DFT results

Formula  Symmetry  Case  Functional  Remark  Result  lab value
trigonal TiSnS3Se  P3m1, no. 156  As_{Se} defect, 1 in 4  PBE0  doubtful: the step to a band edge, which was taken from another method's bands, may not hold here  calculated occupied-unoccupied gap 0.000 eV  -
orthorhombic indium monosulfide(010) surface  Pnnm, no. 58  10.7 Å film  PBEsol+D3  -  WF 4.29 eV  -
trigonal PtSTe  P3m1, no. 156  Sb_{S} defect, 11.1% Sb  LDA  doubtful  density of states within about 0.4 eV of the Fermi energy 0.294 states/eV per atom  -
monoclinic Zn3STe2(010) surface  Cm, no. 8  6.3 Å film  PBE  -  E_vac − E_VBM 5.26 eV  -
hexagonal dihafnium sulfide(10-10) surface  P63/mmc, no. 194  11.6 Å film  PBE  -  density of states within about 0.2 eV of the Fermi energy 0.708 states/eV per atom  -
pyrite-type iron ditelluride  Pa-3, no. 205  -  PBE  -  density of states within about 0.4 eV of the Fermi energy 0.340 states/eV per atom  -
hexagonal MoSiC2(11-20) surface  P63mc, no. 186  6.2 Å film  PBE  -  surface energy σ 1.87 J m⁻²  -
HfWTe8  P422  (100) surface, 13.2 Å film  PBE  -  average nearest-neighbor distance 2.865 Å; film thickness measured between the outermost atomic centers 10.70 Å; minimum nearest-neighbour distance 2.830 Å  -
iron disulphide  -  slab model of the (001) surface, about 8 Å thick, with Te for the outermost S  LDA  doubtful  electron affinity (EA) 4.54 eV  -
trigonal silicon carbide(11-20) surface  P3m1, no. 156  4.6 Å film  PBEsol  doubtful: it includes the strain energy of another functional's geometry  surface energy σ 2.72 J m⁻²  SiC (phase not stated): mean surface energy 2.8 J/m² (ceramic)
ThSi2-type barium digermanide(110) surface  I41/amd, no. 141  8.3 Å film  PW91  -  density of states within about 0.2 eV of the Fermi energy 0.425 states/eV per atom  -
monoclinic W3MoN4  Cm, no. 8  B_{N} defect (next to 6 W), 1 in 12  r²SCAN+rVV10  -  density of states within about 0.4 eV of the Fermi energy 0.475 states/eV per atom  -